* ScCu4Au (F-43m): r2SCAN meta-GGA average Sc Bader charge 1.64 e, average Cu Bader charge -0.19 e, average Au Bader charge -0.88 e
* RbKMnCl6 (P312): r2SCAN+U+rVV10 average Rb Bader charge 0.89 e, average K Bader charge 0.86 e, average Mn Bader charge 1.69 e, average Cl Bader charge -0.57 e
* C2H5KN3O3PS2 (P-1): r2SCAN+rVV10 average S Bader charge -1.03 e
* KNa2AcI6 (R3): r2SCAN+rVV10 average K Bader charge 0.84 e, average Na Bader charge 0.87 e, average Ac Bader charge 2.07 e, average I Bader charge -0.77 e
* RbTaSi3O9 (P-6c2): r2SCAN meta-GGA average Rb Bader charge 0.91 e, average Ta Bader charge 3.16 e, average Si Bader charge 3.34 e, average O Bader charge -1.56 e
* NaCmCl4 (P-1): r2SCAN+rVV10 average Na Bader charge 0.90 e, ⟨q_Bader⟩(Cm) 2.07 e, average Cl Bader charge -0.74 e
* Er2Co3Ga9 (Cmcm): r2SCAN meta-GGA average Er Bader charge 1.50 e, average Co Bader charge -0.56 e, average Ga Bader charge -0.15 e
* Mn2Pt5Al (Pbam): r2SCAN meta-GGA average Mn Bader charge 1.08 e, average Pt Bader charge -0.86 e, average Al Bader charge 2.17 e